First-principles data

BeCd3TeSe3 (space group R3m) / MS2 (remark: doubtful) / hole effective mass (harmonic mean over directions): 0.351 mₑ
K3VSe4 (space group I-43m) / r²SCAN+SOC / hole effective mass (harmonic mean over directions): 0.941 mₑ
NaGaGeSe4 (space group I-4) / DFT (PBEsol) / hole effective mass (harmonic mean over directions): 0.785 mₑ / Hill-averaged shear modulus G_H: 7.90 GPa / E_Hill: 20.95 GPa / single-crystal elastic constant C11: 38.98 GPa / single-crystal elastic constant C12: 11.23 GPa / single-crystal elastic constant C13: 15.64 GPa
CsK2Br3 (space group P-3m1) / N12 / hole effective mass (harmonic mean over directions): 1.629 mₑ / Hill-averaged shear modulus G_H: 6.69 GPa / E_Hill: 16.95 GPa / single-crystal elastic constant C11: 19.98 GPa / single-crystal elastic constant C12: 6.81 GPa
Al4SbAs3 (space group P21) / r2SCAN meta-GGA / hole effective mass (harmonic mean over directions): 0.170 mₑ / ω_max(Γ) of the simulation cell: 352.8 cm⁻¹ / mixing energy relative to AlAs and AlSb in the Pa-3 structure: 22.18 meV/atom
PbCd3Se2Te2 (space group Cm) / r2SCAN meta-GGA / hole effective mass (harmonic mean over directions): 0.620 mₑ / Hill-averaged shear modulus G_H: 8.21 GPa / E_Hill: 22.58 GPa / ν_H: 0.374 / polycrystalline longitudinal elastic wave velocity v_l: 2.611 km s⁻¹ / transverse acoustic velocity v_T in polycrystalline form: 1.171 km s⁻¹
Ca3SrO4 (space group Cmmm) / optPBE-vdW / hole effective mass (harmonic mean over directions): 0.877 mₑ
SrPb4S5 (space group Immm) / r2SCAN meta-GGA / hole effective mass (harmonic mean over directions): 0.232 mₑ / ω_max(Γ) of the simulation cell: 238.9 cm⁻¹
KIrTe2 (space group P-3m1) / HSE06 hybrid DFT (remark: doubtful) / hole effective mass (harmonic mean over directions): 0.704 mₑ
AgBTe2 (space group I-42d) / r2SCAN meta-GGA / hole effective mass (harmonic mean over directions): 0.236 mₑ / ω_max(Γ) of the simulation cell: 515.0 cm⁻¹
Zn2ScGa3O8 (space group R-3m) / DFT (PBEsol) / hole effective mass (harmonic mean over directions): 1.522 mₑ / Hill-averaged shear modulus G_H: 75.79 GPa / E_Hill: 199.0 GPa / single-crystal elastic constant C11: 293.4 GPa / single-crystal elastic constant C12: 125.4 GPa
Sr3CdS4 (space group Pm-3m) / r2SCAN meta-GGA (remark: doubtful) / hole effective mass (harmonic mean over directions): 0.706 mₑ
Na2YBiTeSe3 (space group Pm) / DFT-LDA (remark: doubtful) / hole effective mass (harmonic mean over directions): 0.852 mₑ
In8P7As (space group F-43m) / r2SCAN meta-GGA / hole effective mass (harmonic mean over directions): 0.148 mₑ
Ba4As9P3 (space group P1) / DFT-LDA / hole effective mass (harmonic mean over directions): 0.848 mₑ
MgBeZnSe3 (space group P3m1) / SCAN / hole effective mass (harmonic mean over directions): 0.381 mₑ
Hf2ZrS5Se (space group Cm) / r²SCAN+D3(BJ) / hole effective mass (harmonic mean over directions): 0.768 mₑ
LuBS3 (space group C2/m) / r2SCAN meta-GGA / hole effective mass (harmonic mean over directions): 0.746 mₑ
Sr2HFCl2 (space group P-4m2) / DFT (PBEsol) (remark: doubtful) / hole effective mass (harmonic mean over directions): 1.769 mₑ
Zn6S3Se2Te (space group P31m) / AM05+U / hole effective mass (harmonic mean over directions): 0.339 mₑ
RbMgCsF4 (space group I4mm) / r2SCAN meta-GGA / hole effective mass (harmonic mean over directions): 2.074 mₑ
Cs2AlVTe4 (space group C2) / HSE06 hybrid DFT (remark: doubtful) / hole effective mass (harmonic mean over directions): 3.192 mₑ
Mg4HgO5 (space group I4/m) / DFT-LDA (remark: doubtful) / hole effective mass (harmonic mean over directions): 1.856 mₑ
Y3CuZrS7 (space group P63mc) / r²SCAN+SOC (remark: doubtful) / hole effective mass (harmonic mean over directions): 1.332 mₑ
BaSr3H4As4 (space group Imm2) / DFT (PBEsol) / hole effective mass (harmonic mean over directions): 0.487 mₑ
B2Al2NAs2P (space group P1) / HISS / hole effective mass (harmonic mean over directions): 0.319 mₑ / mixing energy relative to B2Al2NP3 and B2Al2NAs3 in the C2 structure: -8.958 meV/atom
Li2SiF6 (space group P-31m) / mBEEF (remark: doubtful) / hole effective mass (harmonic mean over directions): 6.873 mₑ
Sn2TeSe5S (space group Cm) / r²SCAN+D3(BJ) / hole effective mass (harmonic mean over directions): 0.646 mₑ / ω_max(Γ) of the simulation cell: 281.6 cm⁻¹ / mixing energy relative to Sn2TeS6 and Sn2TeSe6 in the P-31m structure: 1.725 meV/atom
KLiSeO4 (space group F-43m) / WC (remark: doubtful) / hole effective mass (harmonic mean over directions): 2.422 mₑ
ZnAl2HfO6 (space group R3) / r²SCAN+D3(BJ)-ATM / hole effective mass (harmonic mean over directions): 1.867 mₑ
Zn2SnSiAs2P2 (space group P1) / r2SCAN meta-GGA / hole effective mass (harmonic mean over directions): 0.207 mₑ / ω_max(Γ) of the simulation cell: 451.1 cm⁻¹ / mixing energy relative to Zn2SnSiAs4 and Zn2SnSiP4 in the I-4 structure: 3.048 meV/atom
ScAl2Ga2N5 (space group R3m) / r²SCAN+D3(BJ) / hole effective mass (harmonic mean over directions): 0.740 mₑ